{"formula": "Ti3MoWRh", "sg": "I4/mmm", "xc": "PET-OMat-S (machine-learned potential)", "energy of formation [eV per atom]": -0.30}
{"formula": "AuPd5(100) slab", "sg": "C2/m, No. 12", "case": "slab thickness = 6.8 Å", "xc": "HSE", "density of states within about 0.2 eV of the Fermi level [states/eV per atom]": 1.122}
{"formula": "PtOF2", "sg": "Pca21, No. 29", "xc": "rVV10", "mean electron mass [electron masses]": 2.56}
{"formula": "Zn8Hf3Sc", "sg": "P3m1, No. 156", "xc": "WC", "density of states within about 0.4 eV of the Fermi level [states/eV per atom]": 0.875}
{"formula": "MgLa2Co2", "sg": "P4/mbm", "case": "Rh substituting for Co, 1 in 12", "xc": "GGA-PBEsol", "remark": "doubtful: the cells may be in different spin or electronic states, so their differences needn't come from the stated change", "substitution energy [eV]": -1.29}
{"formula": "AlInAsSb", "sg": "R3m, No. 160", "xc": "r²SCAN+SOC", "remark": "doubtful: it includes the strain energy of another functional's geometry", "energy of formation [eV per atom]": -0.31}
{"formula": "3R-silver indium oxide", "case": "cadmium-on-indium substitution (Cd_{In}), 1 of 7 replaced", "xc": "GGA-PBEsol", "substitution energy [eV]": 2.28}
{"formula": "Mn2Ga3", "sg": "P4/m", "case": "Zn substituting for Ga (next to 8 Ga and 4 Mn), 1 in 18", "xc": "HSE12", "density of states within about 0.4 eV of the Fermi level [states/eV per atom]": 0.315, "spin polarisation near the Fermi level [%]": -23.52, "net spin moment of the cell [μB]": 45.98, "largest spin moment on one atom [μB]": 4.068}